[DFT-r2SCAN] silicon carbide (SiC) (space group P63mc), polytype 4H, unconfined compression, loading axis [0001] (remark: past the first instability in r2SCAN): separation of the silicon–carbon neighbours most extended by the load at 24% applied compressive strain = 1.886 Å, separation of the silicon–carbon neighbours most extended by the load at 26% applied compressive strain = 1.907 Å, separation of the silicon–carbon neighbours most extended by the load at 28% applied compressive strain = 1.933 Å, separation of the silicon–carbon neighbours most extended by the load at 30% applied compressive strain = 1.964 Å